First-principles data

| Compound | Symmetry | System | experimental value | Method | Electron affinity χ [eV] |
|---|---|---|---|---|---|
| Y2ScInN4 | R-3m | (11-20) surface, 6.7 Å film | - | PBEsol | 2.2 |
| Cu₂AsBr | P3m1 | (11-20)-oriented surface, 5.3 Å film | - | RPBE | 3.8 |
| PtTe₂ | - | 2D slab | - | HSE06 | 3.9 |
| Te | P3₁21 | (0001)-oriented surface, 6.0 Å film | Te (P3121): electron affinity 4.6 eV | HSE06 | 5.5 |